First-principles data

Within PBE+U, As$_2$NiO$_7$Rb$_2$ (space group P2$_1$2$_1$2) is found to have an a of 8.321 Å, a unit cell dimension b of 8.553 Å and a unit-cell edge length c of 6.144 Å.
Within PBEsol, SrCaRu2O6 (space group P4/mmm) (at 8 GPa) is found to have an a of 3.841 Å, a unit-cell edge length c of 7.677 Å, a crystallographic density D$_x$ of 6.244 g cm⁻³, an average distance from each atom to its closest neighbor of 2.073 Å, a smallest first-neighbour distance of oxygen of 1.906 Å and a longest O–neighbour distance in the first coordination sphere of 1.932 Å.
Hf2TiMoSi4 (space group Pmmm) (at 12 GPa) was studied in r2SCAN, where its a equals 3.617 Å, its unit cell dimension b equals 4.371 Å, its unit-cell edge length c equals 7.419 Å, its crystallographic density D$_x$ equals 8.679 g cm⁻³, its average distance from each atom to its closest neighbor equals 2.559 Å and its smallest first-neighbour distance of molybdenum equals 2.537 Å.
ordered W$_{0.25}$Mo$_{0.75}$Se$_{0.5}$Te$_{1.5}$ (space group P3m1) ((0001)-plane biaxial strain: +1.2%) was studied in r2SCAN+rVV10, where its a equals 3.522 Å, its unit-cell edge length c equals 27.68 Å, its crystallographic density D$_x$ equals 7.790 g cm⁻³, its average distance from each atom to its closest neighbor equals 2.671 Å, its smallest first-neighbour distance of tellurium equals 2.717 Å and its longest Te–neighbour distance in the first coordination sphere equals 2.724 Å.
Experimentally, H2CdO2 (P-3m1) has a = 3.5 Å (hP3) and a density of 4.79 g/cm³ (given as specific gravity). Within PBE+D3(BJ), H2CdO2 (space group P-3m1) is found to have an a of 3.553 Å, a unit-cell edge length c of 4.583 Å, a crystallographic density D$_x$ of 4.853 g cm⁻³, an average distance from each atom to its closest neighbor of 1.247 Å, a smallest first-neighbour distance of cadmium of 2.331 Å and a longest Cd–neighbour distance in the first coordination sphere of 2.331 Å.
Within PBEsol, ordered AlAs$_{0.8}$Sb$_{0.2}$ (space group R3m) (ε_[0001] = +1.6%, uniaxial) is found to have an a of 4.071 Å, a unit-cell edge length c of 50.91 Å, a crystallographic density D$_x$ of 3.793 g cm⁻³, an average distance from each atom to its closest neighbor of 2.494 Å, a smallest first-neighbour distance of arsenic of 2.479 Å and a longest As–neighbour distance in the first coordination sphere of 2.489 Å.
Within PBE, Cd$_4$Ni$_3$ (space group C2/m) is found to have an a of 11.78 Å, a unit cell dimension b of 4.236 Å, a unit-cell edge length c of 5.437 Å, a crystallographic density D$_x$ of 8.344 g cm⁻³, an average distance from each atom to its closest neighbor of 2.547 Å and a β angle of the conventional unit cell of 113.3 °.
Within PBE, ordered Cd$_{0.625}$Hg$_{0.375}$S$_{0.875}$Se$_{0.125}$ (space group R3m) is found to have an a of 4.236 Å, a unit-cell edge length c of 83.03 Å, a crystallographic density D$_x$ of 5.664 g cm⁻³ and an average distance from each atom to its closest neighbor of 2.585 Å.